Simulation summary

antipolar orthorhombic Pbca HfO$_{2}$ with a lead cation fraction of 3.12% and a compensating oxygen-vacancy concentration of 1.56% of O sites, zero stress, one Hf$_{31}$PbO$_{63}$ special quasirandom structure (SQS)
functional: r2SCAN+rVV10
remark: not checked against measurements
energy referenced to the polar Pca21 structure: -15.7 meV per formula unit

oxygen-deficient m-Hf$_{0.75}$Zr$_{0.25}$O$_{2}$, S.G. P21/c, 1.56% of the oxygen sublattice vacant without charge compensation, zero stress, one Hf$_{24}$Zr$_{8}$O$_{63}$ special quasirandom structure (SQS)
functional: r²SCAN
remark: not checked against measurements
energy referenced to the polar Pca21 structure: -51.9 meV per formula unit

P42/nmc tetragonal ZrO$_{2}$, Ba on 3.12% of cation sites, compensating O vacancies on 1.56% of O sites, zero stress, one Zr$_{31}$BaO$_{63}$ special quasirandom structure (SQS)
functional: r²SCAN
remark: the same calculation in r2SCAN+rVV10 missed its lab check
energy referenced to the polar Pca21 structure: 29.5 meV per formula unit

antipolar HfO$_{2}$ (orthorhombic, Pbca, No. 61) with site occupancies of 12.5% Y (cation) and 6.25% F (anion), zero stress, one Hf$_{28}$Y$_{4}$O$_{60}$F$_{4}$ special quasirandom structure (SQS)
functional: r²SCAN
remark: not checked against measurements
energy referenced to the polar Pca21 structure: -13.0 meV per formula unit

antipolar orthorhombic (Pbca) Hf0.25Zr0.75O2 with uncompensated vacancies on 6.25% of the O sites, stress-free, one quasi-random Zr24Hf8O60 cell
functional: PBEsol
remark: not checked against measurements
energy referenced to the polar Pca21 structure: -15.1 meV per formula unit

zirconium-doped tetragonal-phase HfO$_{2}$ (P42/nmc), doping level 75% of cation sites, zero stress, one Zr$_{24}$Hf$_{8}$O$_{64}$ special quasirandom structure (SQS)
functional: PBEsol
remark: the same calculation in r2SCAN+rVV10 missed its lab check
energy referenced to the polar Pca21 structure: 38.2 meV per formula unit

antipolar orthorhombic (Pbca) Hf0.5Zr0.5O2 with La on 3.12% of the cation sites and Ta on 3.12% of the cation sites, stress-free, one quasi-random Hf15Zr15LaTaO64 cell
functional: HSE06 on r2SCAN+rVV10 geometries
remark: not checked against measurements
energy referenced to the polar Pca21 structure: -9.9 meV per formula unit

antipolar orthorhombic (Pbca) HfO2 with Al on 12.5% of the cation sites and compensating vacancies on 3.12% of the O sites, with the dopants filling adjacent cation planes in turn, normal to the polar phase's a axis, Hf$_{28}$Al$_{4}$O$_{62}$ periodic cell, no epitaxial constraint, relaxed lattice
functional: HSE06 on r2SCAN+rVV10 geometries
remark: not checked against measurements
energy referenced to the polar Pca21 structure: 17.9 meV per formula unit

Gd-Ta co-doped m-Hf$_{0.5}$Zr$_{0.5}$O$_{2}$ (P21/c), 6.25 cat% Gd and 6.25 cat% Ta, zero stress, one Hf$_{14}$Zr$_{14}$Gd$_{2}$Ta$_{2}$O$_{64}$ special quasirandom structure (SQS)
functional: r²SCAN
remark: not checked against measurements
energy referenced to the polar Pca21 structure: -46.4 meV per formula unit

(Ga, Nb):ZrO$_{2}$, antipolar orthorhombic Pbca, Ga/(all cations) = 3.12%, Nb/(all cations) = 3.12%, zero stress, one Zr$_{30}$GaNbO$_{64}$ special quasirandom structure (SQS)
functional: r2SCAN+rVV10
remark: not checked against measurements
energy referenced to the polar Pca21 structure: -9.0 meV per formula unit

tetragonal (P42/nmc) HfO2 with In on 6.25% of the cation sites and compensating vacancies on 1.56% of the O sites, stress-free, one quasi-random Hf30In2O63 cell
functional: r2SCAN+rVV10
remark: this method missed its lab check; the tetragonal cell is distorted, and is tetragonal only on average
energy referenced to the polar Pca21 structure: 49.8 meV per formula unit

t-phase Hf$_{0.5}$Zr$_{0.5}$O$_{2}$ (P42/nmc) doped with 3.12% Ga (cation-site basis) and 1.56% F (anion-site basis), zero stress, one Zr$_{16}$Hf$_{15}$GaO$_{63}$F special quasirandom structure (SQS)
functional: HSE06 on r2SCAN+rVV10 geometries
remark: the same calculation in r2SCAN+rVV10 missed its lab check
energy referenced to the polar Pca21 structure: 40.3 meV per formula unit

Sn-doped antipolar orthorhombic Pbca ZrO$_{2}$ with 3.12% of the cation sites occupied by Sn, zero stress, one Zr$_{31}$SnO$_{64}$ special quasirandom structure (SQS)
functional: r²SCAN
remark: not checked against measurements
energy referenced to the polar Pca21 structure: -8.8 meV per formula unit

Pbca-phase HfO$_{2}$:Sn (Sn on 3.12% of cation sites) containing uncompensated vacancies on 1.56% of O sites, zero stress, one Hf$_{31}$SnO$_{63}$ special quasirandom structure (SQS)
functional: r²SCAN
remark: not checked against measurements
energy referenced to the polar Pca21 structure: -10.0 meV per formula unit

Ti-doped antipolar orthorhombic Pbca Hf$_{0.5}$Zr$_{0.5}$O$_{2}$ with 25% of the cation sites occupied by Ti, zero stress, one Hf$_{12}$Zr$_{12}$Ti$_{8}$O$_{64}$ special quasirandom structure (SQS)
functional: HSE06 on r2SCAN+rVV10 geometries
remark: not checked against measurements
energy referenced to the polar Pca21 structure: 6.0 meV per formula unit

Ti-doped antipolar orthorhombic Pbca ZrO$_{2}$ with 9.38% of the cation sites occupied by Ti, zero stress, one Zr$_{29}$Ti$_{3}$O$_{64}$ special quasirandom structure (SQS)
functional: HSE06 on r2SCAN+rVV10 geometries
remark: not checked against measurements
energy referenced to the polar Pca21 structure: 6.9 meV per formula unit

HfO$_{2}$, orthorhombic, space group Pbcn (No. 60), relaxed lattice, no epitaxial constraint
functional: r2SCAN+rVV10
remark: not checked against measurements
energy referenced to the polar Pca21 structure: 65.9 meV per formula unit

P42/nmc tetragonal Hf$_{0.5}$Zr$_{0.5}$O$_{2}$, Sr on 3.12% of cation sites, compensating O vacancies on 1.56% of O sites, zero stress, one Zr$_{16}$Hf$_{15}$SrO$_{63}$ special quasirandom structure (SQS)
functional: r²SCAN
remark: the same calculation in r2SCAN+rVV10 missed its lab check; the tetragonal cell is distorted, and is tetragonal only on average
energy referenced to the polar Pca21 structure: 34.6 meV per formula unit

Sn-doped antipolar orthorhombic Pbca HfO$_{2}$ with 25% of the cation sites occupied by Sn, zero stress, one Hf$_{24}$Sn$_{8}$O$_{64}$ special quasirandom structure (SQS)
functional: r2SCAN+rVV10
remark: not checked against measurements
energy referenced to the polar Pca21 structure: -12.7 meV per formula unit

m-Hf$_{0.5}$Zr$_{0.5}$O$_{2}$ (space group P21/c) with substitutional Al at 12.5% and Si at 6.25% of cation sites plus charge-compensating vacancies at 3.12% of O sites, zero stress, one Hf$_{13}$Zr$_{13}$Al$_{4}$Si$_{2}$O$_{62}$ special quasirandom structure (SQS)
functional: r²SCAN
remark: not checked against measurements; the polar phase is strongly distorted
energy referenced to the polar Pca21 structure: -96.9 meV per formula unit

tin-doped tetragonal-phase ZrO$_{2}$ (P42/nmc), doping level 6.25% of cation sites, zero stress, one Zr$_{30}$Sn$_{2}$O$_{64}$ special quasirandom structure (SQS)
functional: r²SCAN
remark: the same calculation in r2SCAN+rVV10 missed its lab check
energy referenced to the polar Pca21 structure: 27.6 meV per formula unit

Te-doped monoclinic Hf$_{0.5}$Zr$_{0.5}$O$_{2}$ (P21/c) with 12.5% of cation sites substituted, zero stress, one Hf$_{14}$Zr$_{14}$Te$_{4}$O$_{64}$ special quasirandom structure (SQS)
functional: r²SCAN
remark: not checked against measurements
energy referenced to the polar Pca21 structure: -54.0 meV per formula unit

nonpolar orthorhombic Pbcn HfO$_{2}$ co-doped with 6.25% Sc on the cation sublattice and 3.12% F on the anion sublattice, zero stress, one Hf$_{30}$Sc$_{2}$O$_{62}$F$_{2}$ special quasirandom structure (SQS)
functional: PBEsol
remark: not checked against measurements
energy referenced to the polar Pca21 structure: 69.0 meV per formula unit

antipolar orthorhombic ZrO$_{2}$ (space group Pbca) with substitutional vanadium at 12.5% of cation sites and charge-compensating vacancies at 3.12% of cation sites, zero stress, one Zr$_{27}$V$_{4}$O$_{64}$ special quasirandom structure (SQS)
functional: HSE06 on r2SCAN+rVV10 geometries
remark: not checked against measurements
energy referenced to the polar Pca21 structure: 62.3 meV per formula unit